Simulation summary

amorphous HfO2 film surface carrying 6.7 fluorine atoms per nm², ligand transfer F* + AlCl(CH3)2 → CH3* + AlFCl(CH3), which hands CH3 to a top Hf atom (originally bonded to 5 F and 1 O), 1.19 nm² supercell / RPBE//r2SCAN+rVV10 (remark: not checked against measurements; one patch of a glass that a learned potential made; the surface is metastable, as it has a lower form) / adsorption energy before reaction (negative if bound): -0.65 eV / reaction energy (from the separated reactants to the separated products): 0.44 eV / reaction energy (from the separated reactants to the adsorbed products, before desorption): -0.15 eV / desorption energy of the gaseous product: 0.59 eV
monoclinic (P21/c) HfO2 with Mn on 3.12% of the cation sites and compensating vacancies on 1.56% of the O sites, stress-free, one quasi-random Hf31MnO63 cell / GGA-PBEsol / mean static permittivity (at fixed strain): 18.1 / lowest principal static permittivity (at fixed strain): 15.2 / middle principal static permittivity (at fixed strain): 18.8 / highest principal static permittivity (at fixed strain): 20.3
hexagonal Os (osmium) (P6_3/mmc), free-standing 0.69 nm thick (11-20) film, 5-layer slab / PBEsol + non-self-consistent spin-orbit coupling on rescaled r2SCAN geometries / density of states at the Fermi level: 1.17 states/(eV atom)
atomic F adsorbed on Si-terminated C49-TiSi2(021) (axes a < c < b) / detailed balance with unit sticking on r2SCAN+rVV10//rev-vdW-DF2 (remark: the same calculation in rev-vdW-DF2 missed its lab check on binding energies) / log10 of the desorption rate constant in s⁻¹ (200 °C): -39.5 / log10 of the desorption rate constant in s⁻¹ (300 °C): -30.1 / log10 of the desorption rate constant in s⁻¹ (400 °C): -23.4
amorphous In-Zn oxide (In:Zn = 2:1), O atom (bonded to 2 In and 2 Zn; 3.07 Å from the defect) at an O vacancy (charge 0; the missing O was bonded to 2 In and 2 Zn; nearest metals In at 1.7 Å, Zn at 2.2 Å, In at 2.4 Å, Zn at 2.6 Å and Zn at 3.3 Å) / r²SCAN (remark: not checked against measurements; a learned potential made the glass; with the core hole its sign may differ) / initial-state O 1s binding-energy shift (relative to its element's mean in the defect-free film): 0.29 eV / initial-state O 1s binding-energy shift (relative to the same atom without the defect): 0.16 eV
the gas-phase dissociative ionization e⁻ + WCl2(NH2) → WCl2 + NH2⁺ + 2 e⁻ / ωB97M-V//ωB97X-D3(BJ) (remark: not checked against measurements; a ground state's spin is unsure) / thermochemical threshold energy at 0 K: 15.39 eV
low-density amorphous InGaZnO4 (5.53 g/cm³), In atom (bonded to 5 O; to 6 O without the defect; 2.46 Å from the defect) at interstitial H (charge -1; as H on metal; nearest metals Ga at 1.6 Å, In at 2.5 Å, In at 2.5 Å, Zn at 2.6 Å and Ga at 2.6 Å) / r²SCAN (remark: not checked against measurements; a learned potential made the glass; usually not the lowest form at this charge; without the cell's charged background, about 0.2 eV higher per unit of positive charge; with the core hole its sign may differ) / initial-state In 1s binding-energy shift (relative to its element's mean in the defect-free film): 0.26 eV / initial-state In 1s binding-energy shift (relative to the same atom without the defect): 0.12 eV
Cl-covered GaAs(110) at a coverage of 5.9 Cl atoms/nm², starting from the clean surface, 1.35 nm² supercell / r2SCAN+rVV10 (remark: a rebuilt layer, which a real surface needn't reach) / mean Bader charge before the modification (surface Ga bonded to 1 Cl of the added atoms): 0.70 e / mean Bader charge after the modification (surface Ga bonded to 1 Cl of the added atoms): 0.91 e / mean length of the intact back bonds to As before the modification (surface Ga bonded to 1 Cl of the added atoms): 2.438 Å / mean length of the intact back bonds to As after the modification (surface Ga bonded to 1 Cl of the added atoms): 2.443 Å
Ru(0001)-p(2×2)-O (θ = 1/4, hcp sites), surface Ru atom (bonded to O and 9 Ru, and to Ga of the adsorbate; 1.1 Å below the adsorbate-free surface's top heavy atom; one of 3 alike) beside reacted GaMe3 (split into CH3Ga (on Ru) and 2 × CH3 (on Ru)), θ = 0.99 nm⁻² / PBEsol ΔSCF on r2SCAN+rVV10 geometries (remark: its lab check passed, but had no case like this; other products may be lower) / core-level Ru 3d5/2 binding energy (from the Fermi level, calibrated to one measured line): 279.89 eV / core-level Ru 3d5/2 binding-energy shift (relative to the substrate's own line): -0.10 eV
hydroxylated m-ZrO2(-111) with 4.5 bridging OH/nm², reaction O-H* + MoO2Br2 → O-MoO2Br* + HBr, surface cell area 1.33 nm² / r2SCAN+rVV10 (remark: this method missed its lab check on barriers) / transition-state energy (relative to the separated reactants): -2.08 eV
amorphous SiC:H dielectric whose H atomic fraction is 42% (represented by Si40C44H60), reaction Si-Si + NH3 → Si-NH2 + H-Si of one molecule with one Si-Si bond, at one 2.21 Å bond picked as typical, with the attacked Si bonded to 1 H, 2 C and 1 Si, and the leaving Si to 3 C and 1 Si at angles of 88°, 100° and 115° to the bond, in the product / r2SCAN+rVV10 (remark: the glass is a bond-switching model; other bonds change too; the attacked bond doesn't fully break) / Bader charge of the attacked Si: 2.81 e / Bader charge of the leaving Si: 2.72 e / Bader charge of the molecule's N: -1.63 e / Bader charge of the transferred H: -0.74 e
diamond cubic Si (Fd-3m), Ge on Si's site next to a vacancy of Si, net spin 0 μB at charge 0 and 1 μB at charge -1, in a metastable form at charge -1 / r²SCAN (remark: the spin is unsure; the carrier changes its orbital on the way; from an extrapolated curve; such barriers missed their lab check, and real ones can be far lower) / classical capture barrier from the configuration-coordinate curves (electron capture at charge 0): 0.02 eV
Cl/α-cristobalite SiO2(101) at a coverage of 4.9 nm⁻², etch step (*O)3SiCl + HF(g) → (*O)3SiF + HCl(g) (HF replacing Cl), cell area 1.63 nm² / HSE06-D3(BJ)//r2SCAN+rVV10 with a ωB97M-V cluster correction (remark: r2SCAN+rVV10 missed its lab check on barriers) / activation barrier (from the adsorbed state): 1.40 eV / transition-state energy (relative to the separated reactants): 1.23 eV / reverse barrier (from the adsorbed products): 1.92 eV / overall barrier (largest rise from any state to a later one, desorption included): 1.40 eV
a-Al2O3 (7.2 OH/nm²), reaction O-H* + MoO2Cl2 → O-MoO2Cl* + HCl at a full inhibitor layer of ethanethiol (bound by EtSH + OH* → C2H5S* + H2O; 4.5 per nm²), surface cell area 1.11 nm² / r2SCAN+rVV10 (remark: an unconfirmed saddle; one patch of a glass that a learned potential made; the slab has a lower form) / reacting H-Cl distance at the transition state: 1.69 Å / reacting Mo-O distance at the transition state: 1.98 Å / reacting O-H distance at the transition state: 1.10 Å / reacting Mo-Cl distance at the transition state: 3.24 Å
rutile TiO2 with 5 Hf for Ti in 8 formula units, one quasi-random cell, stress-free, space group Imm2, the ideal rutile cell's axes a ≤ b / GGA-PBEsol (remark: the same calculation in PBEsol on the r2SCAN+rVV10 structure missed its lab check) / optical permittivity along a: 5.29 / optical permittivity along b: 5.29 / optical permittivity along c: 6.15
neutral aqueous hydrolysis of GeCl(OH)2–OGeH3 (a cluster mimicking GeO2) at the Ge–O bond, +3 explicit H2O, pure H2O, associative / PBE0-D3(BJ)/SMD//B3LYP-D4 (remark: this method missed its lab check) / Gibbs energy barrier at 25 °C (largest rise from the reactants or any minimum reached first): 30.5 kJ/mol / log10 of the Eyring rate per bond in s⁻¹ (25 °C, in pure water): 7.4
zinc-blende GeSi, B dopant on a Si site complexed with a Si monovacancy, an ordered alloy, charge -1, spin 1, about Cs symmetry, nucleus: Si with 4 Ge at 2.40 to 2.43 Å, 5.74 Å from the atom with the most spin, mean of 2 alike / r2SCAN on HSE06 geometries (remark: the isotropic part lacks core polarization) / isotropic ²⁹Si hyperfine coupling a: -15.5 MHz / axial ²⁹Si hyperfine coupling b (A∥ = a + 2b): -3.13 MHz
non-polar orthorhombic (Pbcn) HfO2 with Al on 6.25% of the cation sites, compensating vacancies on 1.56% of the O sites and uncompensated vacancies on 1.56% of the O sites, stress-free, one quasi-random Hf30Al2O62 cell / r2SCAN+rVV10 (remark: not checked against measurements) / energy relative to the polar Pca21 phase: 75.4 meV per formula unit
O-deficient, Y-doped monoclinic ZrO2 (P21/c), 12.5% of cation sites holding Y and 3.12% of O sites empty for charge neutrality, coherent with the (111) plane of the polar phase at +2% biaxial strain, in its own most stable orientation, one SQS supercell (Zr28Y4O62) / DFT-LDA (remark: not checked against measurements) / mean static permittivity (at fixed strain): 20.1 / static permittivity normal to the film (at fixed strain, with its long axis at about 55° to the film's normal, its twofold axis at about 55° to the film's normal and the normal within its obtuse angle): 20.3 / mean optical permittivity: 5.25 / lowest principal static permittivity (at fixed strain): 17.8 / middle principal static permittivity (at fixed strain): 20.6 / highest principal static permittivity (at fixed strain): 21.9
W self-diffusion along the Σ11 (113)[1-10] symmetric tilt grain boundary in bcc W / r²SCAN (remark: this method missed its lab check) / activation energy including any defect formation (along [1-10]): 2.64 eV / activation energy including any defect formation (along [33-2]): 3.13 eV / activation energy in the easiest direction minus the bulk's: -2.85 eV
magnesium aluminium oxide spinel (Fd-3m), Cu dopant on an Al site / HSE / distance from the Cu atom to its nearest neighbour, O (charge +1): 1.86 Å / displacement of the Cu atom from the lattice site (charge +1): 0.00 Å / distance from the Cu atom to its nearest neighbour, O (charge 0): 1.97 Å / displacement of the Cu atom from the lattice site (charge 0): 0.00 Å / distance from the Cu atom to its nearest neighbour, O (charge -1): 2.00 Å / displacement of the Cu atom from the lattice site (charge -1): 0.00 Å
cubic CoSi2 (cobalt disilicide) (Fm-3m), fluorite-type structure, under a constant hydrostatic pressure of 8 GPa / r²SCAN / lattice constant a: 5.247 Å; vs experiment: CoSi2 (fluorite type, Fm-3m) at ambient pressure: a = 5.376 Å
clean AlN(10-10) surface, surface N atom (bonded to H and 3 Al; level with the adsorbate-free surface's top heavy atom; one of 2 alike) beside reacted H2O2 (split into O2 (on Al) and 2 × H (on N)), θ = 1.08 nm⁻² / r2SCAN ΔSCF on r2SCAN+rVV10 geometries (remark: its lab check passed, but had no case like this; other products may be lower) / core-level N 1s binding energy (from the vacuum level of the adsorbate-free surface, calibrated to one measured line): 402.22 eV / core-level N 1s binding-energy shift (relative to the substrate's own line): 1.11 eV / initial-state part of the N 1s shift (relative to the substrate's own line): 0.35 eV / final-state (screening) part of the N 1s shift (relative to the substrate's own line): 0.76 eV
BaHg (Pm-3m) / RPBE + Boltzmann transport with electron-phonon scattering (remark: the same calculation in r2SCAN missed its lab check) / phonon-limited resistivity at 295 K: 25.8 μΩ cm / electron mean free path at 295 K, as ρλ over the phonon-limited resistivity: 6.27 nm
reaction IrO(cod)* → Ir(cod)* + O* on Ir(111), cod: 1,5-cyclooctadiene / harmonic transition-state theory on RPBE//rev-vdW-DF2 / log10 of the forward rate constant in s⁻¹ (200 °C): 13.0 / log10 of the forward rate constant in s⁻¹ (300 °C): 13.0 / log10 of the forward rate constant in s⁻¹ (400 °C): 13.0 / log10 of the backward rate constant in s⁻¹ (300 °C, per site at unit coverages): 9.4
cleavage of hydrogen from surface-bound CH3NH2, with CH3NH and H both staying adsorbed, on NbSi2(10-12) terminated by silicon / harmonic transition-state theory on optB88-vdW//rev-vdW-DF2 (remark: the same calculation in rev-vdW-DF2 missed its lab check on barriers) / log10 of the backward rate constant in s⁻¹ (300 °C, per site at unit coverages): -1.9 / log10 of the reaction probability per collision from the gas (300 °C): -2.2
the gas-phase reaction Al(CH3CH(CH2)CH3)2I → Al(CH3CH(CH2)CH3)2 + I / a collision-limit estimate on ωB97M(2)//PBE0-D3(BJ) with Lindemann falloff (remark: not checked against measurements) / log10 of an upper bound on the rate constant in s⁻¹ (300 °C, in 100 Pa of N2): -17.2
Al at the coincidence interface of Cu(111) with bcc Ta(110), A = 0.78 nm² per solute, coincidence lattice of 14:10 surface meshes, azimuthal rotation 10.2°, Ta strained by 3.1% and -2.7% / r²SCAN (remark: this method missed its lab check; an idealized interface, with no sites tried inside the Ta; the conductor would break within itself first) / Rice-Wang change in the work of separation per solute atom (negative if embrittling) (solute on the Cu fracture surface): -0.05 eV / change in the work of separation per area (solute on the Cu fracture surface): -0.01 J/m²
amorphous SiBCN with 8 at.% H (Si28B24N54C8H10 model), reaction B-N + H2O → B-OH + H-N of one molecule with one B-N bond, attack on B with 2 N and 1 C neighbours at one 1.46 Å bond chosen for a low-lying transition state, the departing N having 1 B and 2 Si neighbours at 109° and 114° to the bond / transition-state theory on r2SCAN+rVV10 (remark: not checked against measurements; the glass is a bond-switching model; the attacked bond doesn't fully break; no tunnelling or back reaction) / log10 of the prefactor in s⁻¹ (including the zero-point term, 25 °C): 13.1 / log10 of the prefactor in s⁻¹ (including the zero-point term, 400 °C): 12.1 / log10 of the prefactor in s⁻¹ (including the zero-point term, 900 °C): 11.8
polar orthorhombic (Pca21) ZrO2 with Ga on 6.25% of the cation sites and F on 3.12% of the anion sites, stress-free, one quasi-random Zr30Ga2O62F2 cell / GGA-PBEsol (remark: not checked against measurements) / Hill bulk modulus: 193 GPa / Hill shear modulus: 93 GPa
hfac ligand transfer from SiHOC(CF3)(CHC(CF3)(O))* to the Rh(111) surface to give SiH*, hfac: hexafluoroacetylacetonate / harmonic transition-state theory on rev-vdW-DF2 (remark: this method missed its lab check on barriers) / log10 of the forward rate constant in s⁻¹ (200 °C): 6.6 / log10 of the forward rate constant in s⁻¹ (300 °C): 7.7 / log10 of the forward rate constant in s⁻¹ (400 °C): 8.5 / log10 of the backward rate constant in s⁻¹ (300 °C, per site at unit coverages): 9.6
Ag (Fm-3m), jump of one solute Ta atom into a neighboring Ag vacancy, 2.9 Å jump with fractional vector 0, 0.5, 0.5 / RPBE + a wind-force scattering model (remark: the same calculation in r2SCAN missed its lab check; not relaxed in its magnetic state) / electron-wind coefficient K, the wind's effective charge times the resistivity (negative if pushed along the electron flow) (current along the jump): -979 μΩ cm